Calculated properties

compound & system & theory & remark & log10(R_W(110)/R_Si3N4) for uptake at 150 °C & log10(R_W(110)/R_Si3N4) for uptake at 250 °C & log10(R_W(110)/R_Si3N4) for uptake at 350 °C \\
\hline
bare W(110) versus amorphous Si3N4 with surface densities of 4.3 nm⁻² NH2 and 4.3 nm⁻² NH & initial uptake of tricarbonyl(cycloheptatriene)molybdenum with no inhibitor, precursor at 10 Pa & transition-state theory on r2SCAN+rVV10 (no better than guessing on published processes) & this method missed its lab check on sticking probabilities; first steps on ideal surfaces, not a film's selectivity; one patch of a glass that a learned potential made; the slab has a lower form; this approach missed its lab check on selectivity; uptake on W(110) may be too high & 13.5 & 12.0 & 11.0 \\